r2SCAN+rVV10 run on KTe₂I₈ [C2/m, no. 12] finished: mean atoms-in-molecules (AIM) basin volume for K = 26.4 Å^3, mean atoms-in-molecules (AIM) basin volume for Te = 24.9 Å^3, mean atoms-in-molecules (AIM) basin volume for I = 48.5 Å^3
r2SCAN+rVV10 run on Cs₄ScNp₃S₈ [R-3m, no. 166] finished: mean atoms-in-molecules (AIM) basin volume for Cs = 35.5 Å^3, mean atoms-in-molecules (AIM) basin volume for Sc = 10.9 Å^3, mean atoms-in-molecules (AIM) basin volume for Np = 21.3 Å^3, mean atoms-in-molecules (AIM) basin volume for S = 31.2 Å^3
DFT (r2SCAN) run on NdFe₂Si₂ [I4/mmm, no. 139] finished: mean atoms-in-molecules (AIM) basin volume for Nd = 18.4 Å^3, mean atoms-in-molecules (AIM) basin volume for Fe = 13.6 Å^3, mean atoms-in-molecules (AIM) basin volume for Si = 18.4 Å^3
DFT (r2SCAN) run on KTlF₃ [P-1, no. 2] finished: mean atoms-in-molecules (AIM) basin volume for K = 21.2 Å^3, mean atoms-in-molecules (AIM) basin volume for Tl = 22.6 Å^3, mean atoms-in-molecules (AIM) basin volume for F = 17.5 Å^3
DFT (r2SCAN) run on FeRh₄Al₃ [P4/mmm, no. 123] finished: mean atoms-in-molecules (AIM) basin volume for Fe = 9.9 Å^3, mean atoms-in-molecules (AIM) basin volume for Rh = 20.1 Å^3, mean atoms-in-molecules (AIM) basin volume for Al = 5.2 Å^3
r2SCAN+rVV10 run on C₇H₅F₂NO₂ [P2₁2₁2₁, no. 19] finished: mean atoms-in-molecules (AIM) basin volume for C = 9.5 Å^3, mean atoms-in-molecules (AIM) basin volume for H = 4.4 Å^3, mean atoms-in-molecules (AIM) basin volume for O = 15.2 Å^3, mean atoms-in-molecules (AIM) basin volume for N = 11.8 Å^3, mean atoms-in-molecules (AIM) basin volume for F = 16.1 Å^3
r2SCAN+rVV10 run on Ag3TaTe4 [P-43m] finished: mean atoms-in-molecules (AIM) basin volume for Ag = 23.6 Å^3, mean atoms-in-molecules (AIM) basin volume for Ta = 17.6 Å^3, mean atoms-in-molecules (AIM) basin volume for Te = 42.0 Å^3
r2SCAN+rVV10 run on Pd₂ZrTe₃ [P2₁/m, no. 11] finished: mean atoms-in-molecules (AIM) basin volume for Pd = 19.5 Å^3, mean atoms-in-molecules (AIM) basin volume for Zr = 14.5 Å^3, mean atoms-in-molecules (AIM) basin volume for Te = 33.6 Å^3
DFT (r2SCAN) run on SrAgScSe2S [Cmcm] finished: mean atoms-in-molecules (AIM) basin volume for Ag = 18.9 Å^3, mean atoms-in-molecules (AIM) basin volume for Sr = 19.1 Å^3, mean atoms-in-molecules (AIM) basin volume for Sc = 11.1 Å^3, mean atoms-in-molecules (AIM) basin volume for Se = 31.9 Å^3, mean atoms-in-molecules (AIM) basin volume for S = 25.6 Å^3
DFT (r2SCAN) run on Zr₄SnS₈ [R-3m, no. 166] finished: mean atoms-in-molecules (AIM) basin volume for Zr = 12.8 Å^3, mean atoms-in-molecules (AIM) basin volume for Sn = 21.6 Å^3, mean atoms-in-molecules (AIM) basin volume for S = 29.6 Å^3
r2SCAN+rVV10 run on C₁₁H₁₃CrNO₅S [P-1, no. 2] finished: mean atoms-in-molecules (AIM) basin volume for N = 13.4 Å^3, mean atoms-in-molecules (AIM) basin volume for H = 6.0 Å^3, mean atoms-in-molecules (AIM) basin volume for Cr = 8.3 Å^3, mean atoms-in-molecules (AIM) basin volume for C = 9.9 Å^3, mean atoms-in-molecules (AIM) basin volume for O = 18.1 Å^3, mean atoms-in-molecules (AIM) basin volume for S = 20.4 Å^3
DFT (r2SCAN) run on Pd₁₂AlSb₃ [P4/mmm, no. 123] finished: mean atoms-in-molecules (AIM) basin volume for Pd = 16.1 Å^3, mean atoms-in-molecules (AIM) basin volume for Al = 7.9 Å^3, mean atoms-in-molecules (AIM) basin volume for Sb = 17.1 Å^3
DFT (r2SCAN) run on La2AlSn2 [C2/m] finished: mean atoms-in-molecules (AIM) basin volume for La = 25.9 Å^3, mean atoms-in-molecules (AIM) basin volume for Al = 19.0 Å^3, mean atoms-in-molecules (AIM) basin volume for Sn = 38.3 Å^3
r2SCAN+U run on 2H-AgNiO₂ [P6₃/mmc, no. 194] finished: mean atoms-in-molecules (AIM) basin volume for Ag = 17.1 Å^3, mean atoms-in-molecules (AIM) basin volume for Ni = 7.7 Å^3, mean atoms-in-molecules (AIM) basin volume for O = 10.6 Å^3
DFT (r2SCAN) run on Pd₃CuAg₂ [P-3m1, no. 164] finished: mean atoms-in-molecules (AIM) basin volume for Pd = 16.0 Å^3, mean atoms-in-molecules (AIM) basin volume for Cu = 11.8 Å^3, mean atoms-in-molecules (AIM) basin volume for Ag = 15.4 Å^3
DFT (r2SCAN) run on YPd7Te2 [I4/mmm] finished: mean atoms-in-molecules (AIM) basin volume for Y = 13.3 Å^3, mean atoms-in-molecules (AIM) basin volume for Pd = 19.0 Å^3, mean atoms-in-molecules (AIM) basin volume for Te = 21.1 Å^3
DFT (r2SCAN) run on Rb₂(NH₃)₂C₂ [C2/m, no. 12] finished: mean atoms-in-molecules (AIM) basin volume for Rb = 27.0 Å^3, mean atoms-in-molecules (AIM) basin volume for C = 19.5 Å^3, mean atoms-in-molecules (AIM) basin volume for N = 18.9 Å^3, mean atoms-in-molecules (AIM) basin volume for H = 3.2 Å^3
DFT (r2SCAN) run on Ca₃Pd₂Si₄ [C2/m, no. 12] finished: mean atoms-in-molecules (AIM) basin volume for Ca = 13.5 Å^3, mean atoms-in-molecules (AIM) basin volume for Pd = 23.3 Å^3, mean atoms-in-molecules (AIM) basin volume for Si = 22.8 Å^3
DFT (r2SCAN) run on HfRh₃ [Pm-3m, no. 221] finished: mean atoms-in-molecules (AIM) basin volume for Hf = 11.7 Å^3, mean atoms-in-molecules (AIM) basin volume for Rh = 16.1 Å^3
r2SCAN+rVV10 run on C₂₂H₂₄S₂ [P-1, no. 2] finished: mean atoms-in-molecules (AIM) basin volume for C = 9.6 Å^3, mean atoms-in-molecules (AIM) basin volume for H = 7.0 Å^3, mean atoms-in-molecules (AIM) basin volume for S = 26.3 Å^3
DFT (r2SCAN) run on Ba₄Bi₃SbO₁₂ [C2/m, no. 12] finished: mean atoms-in-molecules (AIM) basin volume for Ba = 23.6 Å^3, mean atoms-in-molecules (AIM) basin volume for Bi = 15.1 Å^3, mean atoms-in-molecules (AIM) basin volume for Sb = 9.1 Å^3, mean atoms-in-molecules (AIM) basin volume for O = 14.5 Å^3
DFT (r2SCAN) run on RuRh5Ga6 [Immm] finished: mean atoms-in-molecules (AIM) basin volume for Ru = 16.3 Å^3, mean atoms-in-molecules (AIM) basin volume for Rh = 16.2 Å^3, mean atoms-in-molecules (AIM) basin volume for Ga = 10.7 Å^3
r2SCAN+rVV10 run on C₁₆H₁₈O₂S [P2₁, no. 4] finished: mean atoms-in-molecules (AIM) basin volume for C = 10.1 Å^3, mean atoms-in-molecules (AIM) basin volume for H = 6.5 Å^3, mean atoms-in-molecules (AIM) basin volume for O = 15.0 Å^3, mean atoms-in-molecules (AIM) basin volume for S = 27.2 Å^3
DFT (r2SCAN) run on Sr₂Ta₂O₅N [P4/mmm, no. 123] finished: mean atoms-in-molecules (AIM) basin volume for Sr = 16.3 Å^3, mean atoms-in-molecules (AIM) basin volume for Ta = 9.5 Å^3, mean atoms-in-molecules (AIM) basin volume for O = 12.9 Å^3, mean atoms-in-molecules (AIM) basin volume for N = 14.7 Å^3
r2SCAN+U+rVV10 run on BiCu₃O₂(SeO₃)₂Cl francisite finished: mean atoms-in-molecules (AIM) basin volume for Bi = 17.3 Å^3, mean atoms-in-molecules (AIM) basin volume for Cu = 10.6 Å^3, mean atoms-in-molecules (AIM) basin volume for Se = 16.3 Å^3, mean atoms-in-molecules (AIM) basin volume for Cl = 31.9 Å^3, mean atoms-in-molecules (AIM) basin volume for O = 13.1 Å^3
DFT (r2SCAN) run on CaMgRh [Imma] finished: mean atoms-in-molecules (AIM) basin volume for Ca = 14.9 Å^3, mean atoms-in-molecules (AIM) basin volume for Mg = 9.0 Å^3, mean atoms-in-molecules (AIM) basin volume for Rh = 38.2 Å^3
DFT (r2SCAN) run on LaAlSe₂ [Pm, no. 6] finished: mean atoms-in-molecules (AIM) basin volume for La = 21.9 Å^3, mean atoms-in-molecules (AIM) basin volume for Al = 14.5 Å^3, mean atoms-in-molecules (AIM) basin volume for Se = 31.7 Å^3
DFT (r2SCAN) run on Y₃ZrZn₂ [P4/mmm, no. 123] finished: mean atoms-in-molecules (AIM) basin volume for Y = 18.6 Å^3, mean atoms-in-molecules (AIM) basin volume for Zr = 35.2 Å^3, mean atoms-in-molecules (AIM) basin volume for Zn = 27.7 Å^3
DFT (r2SCAN) run on Lu₅GaS₉ [P-1, no. 2] finished: mean atoms-in-molecules (AIM) basin volume for Lu = 13.7 Å^3, mean atoms-in-molecules (AIM) basin volume for Ga = 13.0 Å^3, mean atoms-in-molecules (AIM) basin volume for S = 30.7 Å^3
DFT (r2SCAN) run on BiMg₂ZrO₆ [R3, no. 146] finished: mean atoms-in-molecules (AIM) basin volume for Bi = 15.6 Å^3, mean atoms-in-molecules (AIM) basin volume for Mg = 4.7 Å^3, mean atoms-in-molecules (AIM) basin volume for Zr = 10.5 Å^3, mean atoms-in-molecules (AIM) basin volume for O = 14.1 Å^3
r2SCAN+rVV10 run on Sb₃TeS₆ [P2₁/m, no. 11] finished: mean atoms-in-molecules (AIM) basin volume for Sb = 22.7 Å^3, mean atoms-in-molecules (AIM) basin volume for Te = 27.3 Å^3, mean atoms-in-molecules (AIM) basin volume for S = 28.4 Å^3
DFT (r2SCAN) run on Hf6ZnAl [P4/mmm] finished: mean atoms-in-molecules (AIM) basin volume for Hf = 19.6 Å^3, mean atoms-in-molecules (AIM) basin volume for Zn = 20.7 Å^3, mean atoms-in-molecules (AIM) basin volume for Al = 21.3 Å^3